Simulation summary

| compound | space group | system | functional | remark | result |
|---|---|---|---|---|---|
| amorphous Si3N4 surface with 4.3 NH2 nm⁻² and 4.3 NH nm⁻² | - | reaction N-H* + Ru(EtCp)2 → N-Ru(EtCp)* + EtCpH (Ru(EtCp)2 = bis(ethylcyclopentadienyl)ruthenium) at a full inhibitor layer of trichloro(propyl)silane (bound by Si(nPr)Cl3 + H* → SiC3H7Cl2* + HCl; 2.6 per nm²), less one molecule per cell,, cell footprint 1.16 nm² | r2SCAN+rVV10 | one patch of a glass that a learned potential made; the slab has a lower form | atoms-in-molecules (AIM) charge of the reacting N atom at the transition state -1.60 e; atoms-in-molecules (AIM) charge of the reacting H atom at the transition state 0.32 e; atoms-in-molecules (AIM) charge of the reacting Ru atom at the transition state 0.76 e; atoms-in-molecules (AIM) charge of the reacting C atom at the transition state -0.19 e |
| gaseous Fe(CO)4(NH3)⁻ | - | doublet, in loosely held pieces, anion of: amminetetracarbonyliron | ωB97X-D3(BJ) | - | vibrational zero-point energy 1.863 eV |
| vapor-phase oxidative addition (OA) step Ru(C6H6) + CH3OH → RuH(C6H6)(CH3O) | - | - | r2SCAN-D4//ωB97X-D3(BJ) (ωB97X-V for some structures) | the same calculation in ωB97M-V missed its lab check on activation energies | H(TS) − H(separated reactants) at 298 K on the triplet (S = 1) surface -13.5 kJ/mol |
| 4H-carborundum | P63mc, hexagonal | O(C), polytype 4H, total charge Q = 0, local symmetry Cs | DFT (r2SCAN) | - | average distance between the defect O atom and 2 neighboring Si atoms 1.676 Å; total spin moment m_spin 0 Bohr magnetons |
| gas-phase dissociation GeMeEt → GeMe + C2H5 | - | - | B2GP-PLYP-D3(BJ)//ωB97X-D3(BJ) | not checked against measurements | BDE(0 K) 2.54 eV |
| splitting of surface-bound PH into adsorbed hydrogen and phosphorus atoms on Al/Rh-terminated RhAl(110) | - | - | harmonic transition-state theory on rev-vdW-DF2 | this method missed its lab check on barriers | log10 kf(200 °C) in s⁻¹ 11.2; log10 kf(300 °C) in s⁻¹ 11.6; log10 kf(400 °C) in s⁻¹ 11.9; log10 of the site-normalized backward rate constant in s⁻¹ at unit coverages, 300 °C 9.5 |
| In-Ga-Zn oxide (amorphous, 1:2:1 metal atomic ratio) | - | O atom (bonded to 1 In, 2 Ga and 1 Zn; 3.35 Å from the defect) at an O vacancy (charge 0; the missing O was bonded to 1 In, 2 Ga and 1 Zn; nearest metals Ga at 1.6 Å, In at 1.7 Å, Ga at 2.1 Å, Zn at 2.5 Å and Zn at 3.6 Å) | DFT (r2SCAN) | such values missed their lab check; a learned potential made the glass; the sign means little, as η is near 1 | C_Q(¹⁷O) -1.91 MHz; EFG asymmetry parameter η 0.91 |
| gas-phase dissociation Ru(EtCp)2⁺ → Ru(EtCp)⁺ + EtCp | - | - | ωB97M-V//ωB97X-D3(BJ) | not checked against measurements | ΔE of dissociation at 0 K 4.56 eV |
| H-covered diamond(001)-2×1 | - | reaction H* + H* → H2(g) (recombinative desorption) at the two atoms of one dimer (C-H and C-H), cell cross-section 1.01 nm² parallel to the surface | RPBE//r2SCAN+rVV10 | r2SCAN+rVV10 missed its lab check on barriers; a spin crossing wasn't calculated; its electronic state is in doubt; the saddle may be that of another motion | activation energy Ea 4.50 eV; Ea,rev (from adsorbed products) 1.13 eV; ΔE‡_overall, largest rise from any state to a subsequent one, desorption step included 4.50 eV |
| C2F3⁺ + I + 2e⁻ channel in electron ionization of gaseous C2F3I | - | parent molecule: trifluoroiodoethylene | PBE0-D3(BJ)//ωB97X-D3(BJ) | a ground state's spin is unsure | thermochemical threshold at 0 K 12.70 eV |
| SiBr3CH3 adsorbed on Mo/Si-terminated tetragonal MoSi2(110) | - | - | detailed balance with unit sticking on optB88-vdW//rev-vdW-DF2 | the same calculation in rev-vdW-DF2 missed its lab check on binding energies | desorption rate constant at 200 °C, log10(k/s⁻¹) -7.0; desorption rate constant at 300 °C, log10(k/s⁻¹) -2.8; desorption rate constant at 400 °C, log10(k/s⁻¹) 0.1 |
| monoclinic hafnium(IV) oxide | - | Co(Hf), total magnetic moment 3 μB for q = +2 and 2 μB for q = +1, metastable configuration at q = +2 | HISS | the same atoms are lower as another defect; the spin is unsure; the host also self-traps holes; from an extrapolated curve; such barriers missed their lab check, and real ones can be far lower | hole capture barrier from Marcus theory (initial charge state +1) 0.09 eV |
| the reaction CoH(PF3)4* + H* → Co(PF3)4* + H2* on Co/Si-terminated CoSi(100) | - | - | rev-vdW-DF2 | - | cobalt-hydrogen distance in the activated complex (bond being broken) 2.03 Å; length of the forming H-H bond at the TS 0.94 Å; imaginary frequency of the transition state (magnitude, rigid slab) 548 cm-1; transition-state net Bader charge of the adsorbate -0.56 e; zero-point energy contribution to the forward activation barrier 0.00 eV |
| single Rh adatom at a B-type step on Rh(111) with 50% Ni in the edge row, at every other site | - | - | transition-state theory on RPBE with PBEsol's prefactor | the same calculation in r2SCAN+rVV10 missed its lab check on barriers; functionals disagree on its spin; the slab's magnetism may be an artefact; the added element's arrangement is assumed | step-edge diffusion hop rate per path along the lower side of the step at 25 °C 10000 s⁻¹; step-edge diffusion hop rate per path along the lower side of the step at 100 °C 440000 s⁻¹; step-edge diffusion hop rate per path along the lower side of the step at 250 °C 3.2e+07 s⁻¹; step-edge diffusion hop rate per path along the lower side of the step at 400 °C 3.5e+08 s⁻¹ |
| freestanding (101)-oriented ZrO2 thin film 4 cation layers thick, cut from the ferroelectric orthorhombic Pca2_1 phase | - | uncapped clean surfaces, c-axis polar | r2SCAN+rVV10 | not checked against measurements; includes the effect of the field from its faces' net charge | slab energy in excess of the bulk crystal divided by the total area of both surfaces 1.969 J/m²; energy with respect to the bulk monoclinic (P21/c) phase 1174.0 meV per cation |
| SrAg5 | P6/mmm, hexagonal | - | RPBE | not checked against measurements | electron-phonon coupling parameter 0.287; electron–phonon transport coupling parameter λtr for current along a 0.275; λtr,c 0.256; ω_log 7.81 meV |
| amorphous InGaZnO4 with 6.9 OH per nm² | - | intact adsorbed Hf(NMe2)4, coverage 0.86 per nm² | r2SCAN on r2SCAN+rVV10 geometries | one small patch, and a learned potential made the glass; the surface is metastable, as it has a lower form | ΔE_vac (adsorbate-covered minus adsorbate-free surface) -0.36 eV |
| amorphous SiO2 network | - | one triplet O2 molecule | r2SCAN on r2SCAN+rVV10 geometries | not checked against measurements; a learned potential made the glass; the search can miss sites where the gas takes an electron or reacts | energy barrier for permeation from the gas phase to the highest saddle point on the most favourable path through the glass, median across 5 simulation cells 0.70 eV; median diffusion barrier over 5 cells (highest point on the lowest-barrier path through the glass, relative to the lowest-energy site) 0.81 eV |
| TiBr4 on clean C54-TiSi2(001) | - | non-dissociative adsorption, θ = 0.64 nm⁻² | r2SCAN+rVV10 | partly dissociated, with a bond stretched by over 18%; the thin slab distorts; the surface is metastable, as it has a lower form | shortest Ti(ads)–Ti(surf) bond 3.10 Å; d_min(Br_ads-Ti_surf) 2.58 Å; d_min(Ti_ads-Si_surf) 2.47 Å; largest adsorption-induced change in Br-Ti bond length 0.549 Å |
| full-Heusler Ni2HfSn | Fm-3m | - | RPBE + Boltzmann transport with electron-phonon scattering | the same calculation in r2SCAN missed its lab check | ρph(295 K) 40.1 uOhm cm; EMFP at 295 K (ρλ product / phonon-limited resistivity) 3.40 nm |
| one Mn atom on free-standing monolayer 1H-WSe2 with two Se vacancies, one in each face and as close as they can be | - | - | HSE06+rVV10 on r2SCAN+rVV10 geometries | the same calculation in r2SCAN+rVV10 missed its lab check | binding energy at the most stable site, relative to the free atom (positive = bound) 2.43 eV; ETS (through-sheet penetration, free atom = 0) 0.91 eV; energy relative to an adatom on the pristine sheet at its deepest site -2.16 eV; transition-state energy of through-layer migration, adatom on the pristine layer as reference 1.18 eV |
| tBuOH adsorbed on hydroxylated α-Al2O3(0001), with 15.3 bridging OH per nm² | - | non-dissociative adsorption, θ = 0.73 nm⁻² | r2SCAN+rVV10 | - | q_ads (Bader, net) -0.02 e; adsorbate-induced shift of the vacuum level 0.00 eV |
| reaction Ru(tmm)* → Ru(CH2C(CH)CH2)* + H* on Al-terminated RuAl(100) precovered with 1.9 tmm per nm² | - | 1.07 nm² cell, tmm: trimethylenemethane | harmonic transition-state theory on RPBE//rev-vdW-DF2 | the barrier may be too low, as DFT didn't follow the whole path; may be too fast, as any rise to the separated fragments isn't counted | log10 kf(200 °C) in s⁻¹ -5.6; log10 kf(300 °C) in s⁻¹ -2.4; log10 kf(400 °C) in s⁻¹ -0.1 |
| polar orthorhombic HfO2 containing Sn on 6.25% of cation sites and uncompensated V_O on 3.12% of O sites | - | mechanically free, single Hf30Sn2O62 SQS, monodomain, long axis as 1, polarization as 3, sign of P taken from the fluorite reference | DFT-PBEsol | not checked against measurements | elastic constant C11 342 GPa; elastic constant C22 347 GPa; elastic constant C33 349 GPa; elastic constant C23 115 GPa; elastic constant C13 99 GPa; elastic constant C12 122 GPa |
| In-Ga-Zn oxide (amorphous, 2:1:2 metal atomic ratio) | - | Ga atom (bonded to 4 O; to 5 O without the defect; 2.37 Å from the defect) at an O vacancy holding two H (charge +2; as one H on metal and a hydroxyl; the missing O was bonded to 2 In, 1 Ga and 1 Zn; nearest metals Zn at 1.9 Å, In at 2.2 Å, Ga at 2.4 Å, In at 2.6 Å and Zn at 3.2 Å) | LAK on r2SCAN geometries | such values missed their lab check; a learned potential made the glass | nuclear quadrupole coupling constant C_Q of ⁷¹Ga -25.0 MHz |
| H2SO4 attack on a Ti(OH)3-OTi(OH)3 cluster representing TiO2 with Ti–O bond rupture in aqueous medium | - | 3 additional explicit water molecules, 1 M preassociated etchant, incoming ligand binds to the metal first | LC-ωPBE-D3(BJ)/SMD//B3LYP-D4 | this method missed its lab check; the change with temperature is unreliable; a lower path may exist; the metal has fewer neighbors than in many solids, so may react far more easily than its film; the metal may hold too few waters; ωB97M-V's barriers on metals are below measured ones; forms with a further bridge, which can be much lower, were left out | log10 of the pseudo-first-order Eyring rate constant per bond in s⁻¹ at 80 °C and 1 mol/L preassociated etchant 7.2; log10 of the pseudo-first-order Eyring rate constant per bond in s⁻¹ at 160 °C and 1 mol/L preassociated etchant 6.6 |
| bare NiAl(110) | - | recoil ejection of Al from the surface, kick along the outward normal to the Al atom, which has 6 Al-Ni and 4 Al-Al bonds to the surface and is outermost, 0.92 nm² cell at 0 K, one trajectory after a recoil of 6.623 eV | r2SCAN molecular dynamics | - | atomic-sphere magnetic moment of the Al at t = 72.89 fs 0.00 Bohr magnetons; atomic-sphere magnetic moment of the Al at t = 87.97 fs 0.00 Bohr magnetons |
| In-Ga-Zn oxide (amorphous, 3:1:2 metal atomic ratio) | - | O atom (bonded to 3 In and 1 Zn at 1.98 to 2.28 Å), sample 6, generated by quenching, no defect introduced | HSE06 on r2SCAN geometries | such values missed their lab check; a learned potential made the glass | C_Q(¹⁷O) 2.41 MHz |
| Zn and Ti co-doped wurtzite Al0.67Sc0.33N (4.17% and 4.17% of cation sites, respectively) | - | zero stress, one Al28Sc16Ti2Zn2N48 SQS supercell, best unconstrained minimum-energy path found for switching 48 f.u. | r2SCAN+rVV10 | - | volume per cation site at the transition state 22.06 Å3; c/a ratio at the transition state 1.250; computed energy gap (at the transition state) 1.4 eV |
| gaseous TaCl(OH) | - | name: chloro(hydroxo)tantalum | ωB97X-D3(BJ) | a ground state's spin is unsure | vibrational zero-point energy 0.374 eV; lowest harmonic vibrational wavenumber 34 cm-1; ω_max (harmonic) 4008 cm-1 |
| Ca-Hf codoped zincblende GaN with 12.5% and 12.5% of the cations replaced, respectively | - | unstressed, disorder represented by a single Ga36Ca6Hf6N48 quasirandom cell | DFT (LDA) | the same calculation in HSE06 missed its lab check | computed energy gap (counting any defect levels) 1.4 eV |
| the second transition state in the aqueous cleavage of the Ge-O bond of Ge(OH)3-OSiH3 (a cluster model of SiGe's oxide) by H2SO4 | - | 3 further explicit waters, etchant at 1 mol/L, its parts already together, associative path; at this point: H transfer | B3LYP-D4/C-PCM | - | distance between the central Ge and the leaving O 1.933 Å; imag. freq. (abs. value) 519 cm-1 |